DFT results

[GGA-PBEsol] otherwise H-covered Si(111), band of the antisymmetric Si-H stretch of SiH3 bonded to Si (4 modes per cell) at the reacting site after the step Si2H6(g) → SiH3* + SiH3* (at two neighbouring top atoms (bare Si and bare Si)), 1.2 nm² cell (remark: the product may have lower forms): harmonic wavenumber (intensity-weighted mean) = 2144 cm-1
[rev-vdW-DF2] (101) surface of α-cristobalite SiO2 with 4.9 Q³ silanols/nm², band of the bend of CH bonded to two C and Hf (the 3rd highest in wavenumber of 4 such; 6 modes per cell) at the reacting site after the step O-H* + Hf(MeCp)2Me(OMe) → O-Hf(MeCp)2Me* + MeOH, A_cell = 1.6 nm² (remark: such values missed their lab check in r2SCAN+rVV10; the product may have lower forms): harmonic wavenumber (intensity-weighted mean) = 855 cm-1
[RPBE at r2SCAN's lattice] hexagonal GaN, (As_N–Be_Ga) defect complex, charge 0, Cs symmetry, local vibrational mode: the 2nd highest of 2, in a phonon gap (remark: its lab check passed, but had no case like this): harmonic wavenumber = 405 cm-1
[r2SCAN+rVV10] amorphous InGaZnO4 with 6.9 OH per nm², band of the rock of CH2 bonded to C and N (mixed with the rock of CH3 bonded to C; the lower in wavenumber of 2 such; 2 modes per cell) at the reacting site before the step O-H* + O-SiH2(NEt2)* → (O)2SiH2* + HNEt2 (earlier: SiH2(NEt2)2 binds at O-H and loses NEt2 as HNEt2), 1.2 nm² cell (remark: such values missed their lab check in r2SCAN+rVV10; one small patch, and a learned potential made the glass): harmonic wavenumber (intensity-weighted mean) = 801 cm-1, harmonic wavenumber with D in place of H = 595 cm-1
[rev-vdW-DF2] hydroxylated hexagonal La2O3(0001), with 10.0 OH per nm², band of the antisymmetric La-O stretch of O bonded to Hf and three La (one mode per cell) at the reacting site after the step O-HfCl3* + H2O → O-HfCl2(OH)* + HCl (earlier: HfCl4 binds at O-H and loses Cl as HCl), 1.2 nm² cell (remark: such values missed their lab check in r2SCAN+rVV10; one of several forms of this termination; the product may have lower forms; less sure, as it couples to atoms that were held): harmonic wavenumber = 422 cm-1
[r²SCAN] zinc-blende InP (F-43m), (Be_In–N_P) defect complex, charge +2, Cs symmetry, local vibrational mode: the 6th highest of 9 found about its light atoms, in a phonon gap (remark: its lab check passed, but had no case like this): harmonic wavenumber = 276 cm-1
[rev-vdW-DF2] Ge(100)-(2×1) surface made up of H–Ge–Ge–SH dimers with all SH groups on one side of the row, band of the S-H stretch of SH bonded to Ge (one mode per cell), A_cell = 1.3 nm²: harmonic wavenumber = 2541 cm-1
[RPBE at r2SCAN's lattice] alpha-quartz GeO2 (P3121), Y on Ge's site next to interstitial H, charge 0, C1 symmetry, local vibrational mode: the 3rd highest of 4, mostly of atoms other than the defect's H, in a phonon gap (remark: its lab check passed, but had no case like this): harmonic wavenumber (72-site cell, one k-point) = 648 cm-1
[rev-vdW-DF2] NH2/NH-terminated β-Si3N4(0001) (6.0 NH2 nm⁻², 6.0 NH nm⁻²), band of the symmetric N-H stretch of weakly hydrogen-bonded NH2 bonded to Si (3 modes per cell) at the reacting site before the step N-H* + Mo(NtBu)2(NMe2)2 → N-Mo(NtBu)2(NMe2)* + HNMe2, A_cell = 1.5 nm² (remark: such values missed their lab check in r2SCAN+rVV10): harmonic wavenumber (intensity-weighted mean) = 3391 cm-1
[RPBE] molybdenite (MoS2) (P6_3/mmc), (Se_S–H_i) defect complex, 2H polytype, at the measured lattice, charge +1, C3v symmetry, local vibrational mode: the highest of 2, mainly a stretch of S-H: harmonic wavenumber = 2385 cm-1
[rev-vdW-DF2] uncovered (110) face of molybdenum, band of the Ta-Cl stretch of Cl bonded to Mo and Ta (mixed with the symmetric Mo-Cl stretch of Cl bonded to three Mo; one mode per cell) at the reacting site after the step TaCl5 → TaCl4* + Cl*, A_cell = 1.1 nm² (remark: such values missed their lab check in r2SCAN+rVV10; the product may have lower forms): harmonic wavenumber = 295 cm-1
[rev-vdW-DF2] AlN(10-10) surface with each top-layer Al capped by one NH2 and each top-layer N by one H, band of the bend of NH bonded to three Al (the 2nd highest in wavenumber of 4 such; one mode per cell) at the reacting site after the step N-H* + HfCl4 → N-HfCl3* + HCl, A_cell = 0.9 nm² (remark: the product may have lower forms): harmonic wavenumber = 1001 cm-1
[rev-vdW-DF2] uncovered (110) face of copper, band of the antisymmetric C-H stretch of CH3 bonded to Si (6 modes per cell) at the reacting site after the step SiMe3(NMe2) → SiMe3* + NMe2*, A_cell = 1.1 nm² (remark: such values missed their lab check in r2SCAN+rVV10; the product may have lower forms): harmonic wavenumber (intensity-weighted mean) = 2989 cm-1
[rev-vdW-DF2] ZrO2(001) (monoclinic, hydroxylated, 7.5 bridging OH/nm²), band of the O-H stretch of hydrogen-bonded OH bonded to two Zr (3 modes per cell) at the reacting site before the step O-H* + MoO2Cl2 → O-MoO2Cl* + HCl, A_cell = 1.1 nm² (remark: such values missed their lab check in r2SCAN+rVV10): harmonic wavenumber (intensity-weighted mean) = 3395 cm-1
[r²SCAN] 4H-SiC (P63mc), Be on Si's site, 4H polytype, charge -1, Cs symmetry, local vibrational mode: the 2nd highest of 3, mainly a stretch of C-Be, in a phonon gap (remark: its lab check passed, but had no case like this): harmonic wavenumber = 705 cm-1
[RPBE at r2SCAN's lattice] zinc-blende AlAs, (C_As–O_As) defect complex, charge 0, Cs symmetry, local vibrational mode: the 3rd highest of 12 found about its light atoms, mainly a stretch of Al-C (remark: further local modes may be missing): harmonic wavenumber (64-site cell, one k-point) = 578 cm-1
[RPBE at r2SCAN's lattice] zincite (ZnO), (Ag_Zn–Li_i) defect complex, charge +1, Cs symmetry, local vibrational mode: the 3rd highest of 5, in a phonon gap (remark: its lab check passed, but had no case like this): harmonic wavenumber = 365 cm-1
[HSE06 at r2SCAN's lattice] bixbyite Y2O3, (Hf_Y–H_i) defect complex, charge -1, C1 symmetry, local vibrational mode: the 3rd highest of 3: harmonic wavenumber = 941 cm-1
[rev-vdW-DF2] O/Ru(0001) at θ = 1/4 ML, hcp hollow sites, (2×2), band of the C-C stretch of CH bonded to two C and Pt (mixed with the bend of CH bonded to two C and Pt; the 2nd highest in wavenumber of 3 such; 2 modes per cell) at the reacting site after the step Pt(MeCp)Me3 → Pt(MeCp)Me2* + Me*, A_cell = 1.0 nm² (remark: such values missed their lab check in r2SCAN+rVV10; the product may have lower forms): harmonic wavenumber (intensity-weighted mean) = 1329 cm-1
[rev-vdW-DF2] OH-covered monoclinic HfO2(-111) (2.3 terminal OH nm⁻², 2.3 bridging OH nm⁻²), band of the bend of OH bonded to Hf (one mode per cell) at the reacting site before the step O-H* + RuCp2 → O-Ru(C5H5)* + CpH, A_cell = 1.3 nm² (remark: such values missed their lab check in r2SCAN+rVV10): harmonic wavenumber = 683 cm-1
[r²SCAN] ordered Hf0.5Zr0.5O2 (Pc), (Al_Hf–C_O) defect complex, polar orthorhombic phase, Hf and Zr in alternate (001) planes, charge +3, at a 3-fold site of O, C1 symmetry, local vibrational mode: the 2nd highest of 3, an asymmetric O-C-O stretch (remark: its lab check passed, but had no case like this): harmonic wavenumber = 1276 cm-1, harmonic wavenumber (¹³C in place of ¹²C at the defect's C) = 1243 cm-1, harmonic wavenumber (¹⁸O in place of ¹⁶O at an O 1.30 Å from the defect's C) = 1258 cm-1
[RPBE at r2SCAN's lattice] 3C-GaP, (Cd_Ga–Si_Ga) defect complex, charge 0, Cs symmetry, local vibrational mode: the 2nd highest of 3: harmonic wavenumber (64-site cell, one k-point) = 458 cm-1
[GGA-PBEsol] hydroxylated (0001) surface of α-Al2O3 at a bridging OH coverage of 15.3 nm⁻², band of the Hf-O stretch of O bonded to two Al and Hf (mixed with the Al-O stretch of O bonded to two Al and Hf; one mode per cell) at the reacting site before the step O-H* + O-HfCl3* → (O)2HfCl2* + HCl (earlier: HfCl4 binds at O-H and loses Cl as HCl), A_cell = 1.4 nm² (remark: such values missed their lab check in r2SCAN+rVV10): harmonic wavenumber = 736 cm-1